## orthorhombic IrWO₅ [Amm2, #38], V_Ir⁰ center, 28 atoms/cell
DFT (PBEsol) results
density of states within about 0.4 eV of the Fermi level: 0.272 states/eV per atom

## trigonal ZrSnS₂Te₂ [P3̄m1, #164]
N12 results
density of states within about 0.4 eV of the Fermi level: 0.484 states/eV per atom

## L12 VRh₃, Si_Rh center, 1 of 24 replaced
HSE12 results
density of states within about 0.4 eV of the Fermi level: 0.354 states/eV per atom

## trigonal Ba₂Rh [P3̄m1, #164]
MVS results
density of states within about 0.4 eV of the Fermi level: 0.673 states/eV per atom

## rhombohedral Hf₂CS [R3m, #160]
hybrid DFT (HSE06) results
density of states within about 0.4 eV of the Fermi level: 0.118 states/eV per atom
shear modulus (Hill average): 138.2 GPa
Young's modulus (Hill average): 332.4 GPa
elastic constant C11: 354.9 GPa
elastic constant C12: 85.01 GPa
elastic constant C13: 108.8 GPa

## rhombohedral ordered YAs₀.₅Sb₀.₅ [R3̄m, #166], Pb_Y center, 1 of 14 replaced
DFT (r2SCAN) results
density of states within about 0.4 eV of the Fermi level: 0.204 states/eV per atom

## tetragonal ZrNbGa [P4/nmm, #129], Nb_Zr⁰ center, 24 atoms/cell
vdW-DF3-opt2 results
density of states within about 0.4 eV of the Fermi level: 0.794 states/eV per atom

## hexagonal MgV₄AlC₂ [P6̄m2, #187], Vac_C⁰ center, 32 atoms/cell
hybrid DFT (HSE06) results
density of states within about 0.4 eV of the Fermi level: 0.505 states/eV per atom

## SrCuGaSi2 [I-4m2], neutral C interstitial, 25-atom cell
r2SCAN+D4 results
density of states within about 0.4 eV of the Fermi level: 0.264 states/eV per atom

## cubic Fe₁₄CoPt [Pm3̄m, #221], V_Fe⁰ center (site 2 of 3), 32 atoms/cell
DFT (r2SCAN) results
density of states within about 0.4 eV of the Fermi level: 0.560 states/eV per atom
spin polarisation near the Fermi level: -53.68 %
net spin moment of the cell: 78.29 μB
largest spin moment on one atom: 2.994 μB

## hexagonal CaZnGe [P6₃/mmc, #194], V_Ca⁰ center, 24 atoms/cell
DFT (LDA) results
density of states within about 0.4 eV of the Fermi level: 0.388 states/eV per atom

## monoclinic Co₄Cu₇Al [Cm, #8], V_Co⁰ center (next to 1 Al, 2 Co and 9 Cu), 36 atoms/cell
DFT (r2SCAN) results
density of states within about 0.4 eV of the Fermi level: 0.592 states/eV per atom
spin polarisation near the Fermi level: -48.32 %
net spin moment of the cell: 17.28 μB
largest spin moment on one atom: 1.747 μB

## monoclinic Sr₅PtAg₂ [C2/c, #15], Cd_Ag center, dopant: Cd, 25%
DFT (PBEsol) results
density of states within about 0.4 eV of the Fermi level: 0.625 states/eV per atom

## cubic MoCo₂Al [Fm3̄m, #225], Co_Mo⁰ center, 32 atoms/cell
BEEF-vdW results
density of states within about 0.4 eV of the Fermi level: 0.749 states/eV per atom
spin polarisation near the Fermi level: 22.26 %
net spin moment of the cell: 22.78 μB
largest spin moment on one atom: 1.661 μB

## monoclinic ordered Zr₀.₅Ti₀.₅Se₂ [P2/m, #10], As_Se center (next to 1 Ti and 2 Zr), 1 of 16 replaced
DFT (r2SCAN) results
density of states within about 0.4 eV of the Fermi level: 0.216 states/eV per atom

## orthorhombic Ti₄BN₂ [Cmcm, #63], V_B⁰ center, 42 atoms/cell
r2SCAN+D3(BJ) results
density of states within about 0.4 eV of the Fermi level: 0.461 states/eV per atom

## rhombohedral Mg₄PdAg₂ [R3̄m, #166], Pt_Ag center, 1 of 8 replaced
r2SCAN+SOC results
density of states within about 0.4 eV of the Fermi level: 0.320 states/eV per atom

## trigonal NbSnS₂Se₂ [P3̄m1, #164]
hybrid DFT (HSE06) results
density of states within about 0.4 eV of the Fermi level: 0.253 states/eV per atom

## orthorhombic Cu₂ZnSnO₄ [Pmm2, #25], In_Cu center (site 1 of 2), 1 of 8 replaced
r2SCAN+D3(BJ)-ATM results
remark: doubtful: the cells may differ in a second way, such as a distortion that only some of them made, so their differences needn't come from the stated change
density of states within about 0.4 eV of the Fermi level: 0.162 states/eV per atom

## orthorhombic Ir₂Rh [Immm, #71], Fe_Rh center, 1 of 9 replaced
DFT (PBEsol) results
density of states within about 0.4 eV of the Fermi level: 1.003 states/eV per atom
spin polarisation near the Fermi level: 3.88 %
largest spin moment on one atom: 2.226 μB

## cubic La₄Rh₃ [I4̄3d, #220]
hybrid DFT (HSE06) results
remark: doubtful: the average over energy may be far from the value at the Fermi level itself, and can even change the other way
density of states within about 0.4 eV of the Fermi level: 0.451 states/eV per atom

## tetragonal Nb₁₄MoIn [P4/mmm, #123], vanadium at the niobium position (site 2 of 5), 1 of 28 replaced
hybrid DFT (HSE06) results
density of states within about 0.4 eV of the Fermi level: 0.863 states/eV per atom

## monoclinic ordered Y₂Si₀.₅Ge₀.₅Te [P2/m, #10], As_Te center (site 1 of 2), 1 of 8 replaced
DFT (PBEsol) results
density of states within about 0.4 eV of the Fermi level: 0.353 states/eV per atom

## tetragonal CaFe₄Al₈ [I4/mmm, #139], V_Fe⁰ center, 26 atoms/cell
r2SCAN+rVV10 results
density of states within about 0.4 eV of the Fermi level: 0.469 states/eV per atom
spin polarisation near the Fermi level: -33.58 %
net spin moment of the cell: 13.88 μB
largest spin moment on one atom: 2.299 μB

## monoclinic Nb₃WS₈ [Cm, #8], Ta_Nb center (site 2 of 3), 1 of 9 replaced
r2SCAN+rVV10 results
density of states within about 0.4 eV of the Fermi level: 0.538 states/eV per atom

## triclinic ZrTi₂V₃C₆ [P1̄, #2]
DFT (PBEsol) results
density of states within about 0.4 eV of the Fermi level: 0.400 states/eV per atom

## Nb₄AlC₃ MAX phase, Mo_Nb center (3-fold site), dopant: Mo, 12.5%
hybrid DFT (HSE06) results
density of states within about 0.4 eV of the Fermi level: 0.285 states/eV per atom

## cubic TiV₃ [Fm3̄m, #225], Mg_Ti center, 1 of 8 replaced
OFR2 results
density of states within about 0.4 eV of the Fermi level: 1.702 states/eV per atom

## tetragonal TaRh₂Ga [P4/mmm, #123], V_Rh⁰ center, 32 atoms/cell
SOGGA results
density of states within about 0.4 eV of the Fermi level: 0.512 states/eV per atom

## triclinic HfZr₂Pd₄As₄ [P1, #1], As_Zr⁰ center (15-fold site), 33 atoms/cell
hybrid DFT (HSE06) results
density of states within about 0.4 eV of the Fermi level: 0.164 states/eV per atom

## tetragonal ScAu₄Zn₃ [P4/mmm, #123], V_Au⁰ center, 32 atoms/cell
DFT (PBEsol) results
density of states within about 0.4 eV of the Fermi level: 0.375 states/eV per atom

## tetragonal TaIr₅Al₄ [P4/mmm, #123], Al_Ir⁰ center (8-fold site), 40 atoms/cell
r2SCAN+SOC results
density of states within about 0.4 eV of the Fermi level: 0.234 states/eV per atom